Formula & Case & Method & Remark & Result \\
\hline
H$_2$O* → OH* + H* on Mo(321) precovered with 6.3 I/nm² & in-plane cell area 1.11 nm² & optB88-vdW//rev-vdW-DF2 & the same calculation in rev-vdW-DF2 missed its lab check on clean surfaces' barriers & activation energy from the adsorbed reactant 0.47 eV; reverse activation barrier from the separately adsorbed products 1.63 eV; E$_{TS}$(covered) − E$_{TS}$(clean), both relative to the gas phase 0.30 eV \\
bare Pt(111) & band of the Pt-O stretch of O bonded to Pt and Ru (mixed with the symmetric Pt-O stretch of O bonded to three Pt; 2 modes per cell) at the reacting site after the step RuO4 → RuO3* + O*, 1.1 nm² cell & rev-vdW-DF2 & such values missed their lab check in r2SCAN+rVV10; the product may have lower forms & intensity-weighted average harmonic wavenumber 417 1/cm \\
one H sitting in an O vacancy of amorphous Sn-Zn oxide having Sn:Zn = 1:2 & 0 charge state, H–Zn bond lengths 1.67 Å and 1.80 Å, shortest H···O distance 2.68 Å & DFT (r2SCAN) & a learned potential made the glass & Bader charge of H -0.42 e \\
gas-phase dissociation CuCl(NMe3) → Cu(NMe3) + Cl & - & CCSD(T)//ωB97X-D3(BJ) & not checked against measurements & dissociation energy at 0 K 5.10 eV \\